Simulation summary

With DFT-r2SCAN, we obtain for the neutral point defect Pd_i in SrPd2Bi2 [P-1] (supercell size: 30 atoms) a largest host-atom relaxation distance of 0.388 angstrom.
With DFT-r2SCAN, we obtain for the point defect Zr_Ti (next to 4 Co, 4 Mo and 6 Ti) in Ti4MoCo3 [P4/mmm] (1 in every 16 substituted) a lattice constant a of 3.048 angstrom, a c-axis lattice parameter of 11.87 angstrom, a mean distance between the dopant and its 14 nearest neighbours of 2.864 angstrom and a volume change per atom of 1.348 %.